DFT results

PET-OMat-S (machine-learned potential) run on SnPtSe₄, two-dimensional (2D) nanosheet finished: formation energy per atom = -0.39 eV per atom
MACE-MPA-0 (machine-learned potential) run on hexagonal In₂CO₃ in #193 finished: formation energy per atom = -1.10 eV per atom
optB88-vdW run on monoclinic TiMnPb₂Si₂ in #12 (remark: doubtful: it includes the strain energy of another functional's geometry) finished: formation energy per atom = 0.29 eV per atom
PBE+D3(BJ) run on hexagonal ordered In₀.₅Ga₀.₅S in #187 finished: formation energy per atom = -0.65 eV per atom
PET-MAD-S 1.6 (machine-learned potential) run on orthorhombic TiIrSi₂ in #31 finished: formation energy per atom = -0.62 eV per atom
PBEsol run on Cd6S5Se in P-3m1 finished: formation energy per atom = -0.52 eV per atom
PET-OMat-S (machine-learned potential) run on rhombohedral ordered Sn₀.₂₅Si₀.₂₅Ge₀.₅ in #160 finished: formation energy per atom = 0.09 eV per atom
PET-OMat-S (machine-learned potential) run on hexagonal Cs₃NbAl₂Si₃ in #189 finished: formation energy per atom = 0.27 eV per atom
LDA run on tetragonal ordered Mg₀.₅Zn₀.₅Li₃ in #123 (remark: doubtful: it includes the strain energy of another functional's geometry) finished: formation energy per atom = -0.05 eV per atom
RPBE run on rhombohedral PbNi₃SnS₂ in #166 finished: formation energy per atom = -0.29 eV per atom
AM05 run on cubic ThC₁₂ in #225 finished: formation energy per atom = 1.77 eV per atom
PBEsol run on 4H-SiC in #186 finished: formation energy per atom = -0.26 eV per atom [lab value: formation enthalpy -66.6 kJ/mol, or -0.345 eV/atom (4H)]
WC run on trigonal TiW₃CN₃ in #156 (remark: doubtful: it includes the strain energy of another functional's geometry) finished: formation energy per atom = -0.53 eV per atom
PBEsol run on rhombohedral Zr₂Y in #166 finished: formation energy per atom = 0.10 eV per atom
PET-OMAD-S (machine-learned potential) run on InS in Fm-3m (remark: doubtful: it includes the strain energy of another functional's geometry) finished: formation energy per atom = -0.46 eV per atom [lab value: InS (Pnnm): formation enthalpy -138.1 kJ/mol (298.15 K)]
PET-OMAD-S (machine-learned potential) run on trigonal CdCu₃S₂Se₂ in #156 finished: formation energy per atom = -0.21 eV per atom